Simulation summary

formula, case, theory, remark, "log10 of the rate constant of crossing the barrier in s⁻¹ (from the adsorbed state, 100 °C)", "log10 of the rate constant of crossing the barrier in s⁻¹ (from the adsorbed state, 200 °C)", "log10 of the rate constant of crossing the barrier in s⁻¹ (from the adsorbed state, 300 °C)", "log10 of the rate constant of crossing the barrier in s⁻¹ (from the adsorbed state, 400 °C)"
"hydroxylated α-cristobalite SiO2(101) (single silanols, 4.9 OH/nm²)", "reaction Mg-O-H* + Ti(OMe)4 → Mg-O-Ti(OMe)3* + MeOH (next cycle's ligand exchange; following O-H* + MgCp2 → O-Mg(C5H5)* + CpH and then O-Mg(C5H5)* + H2O → O-Mg(OH)* + CpH; the grafted Mg is bonded to two O and one OH of the surface), 1.63 nm² cell", transition-state theory on rev-vdW-DF2//r²SCAN+rVV10, r2SCAN+rVV10 missed its lab check on barriers; the products lie above the transition state; the starting surface has a lower form, 3.7, 5.6, 6.8, 7.7